Calculated properties

We ran HSE06 on the complex formed by antisite C on the Si sublattice and N incorporated on the C sublattice in 3C-silicon carbide (3C polytype, charge 0, spin 1/2, about C3v symmetry, nucleus: C with 4 Si at 1.87 to 1.89 Å, 3.55 Å from the atom with the most spin, mean of 3 alike) and found that its smallest-magnitude principal value of the ¹³C hyperfine tensor is 8.72 MHz, its A(¹³C) principal value (second largest in magnitude) is 8.78 MHz, its A(¹³C) principal value (largest in magnitude) is 9.41 MHz and its core-polarization contribution to the ¹³C isotropic hyperfine coupling constant is 0.38 MHz.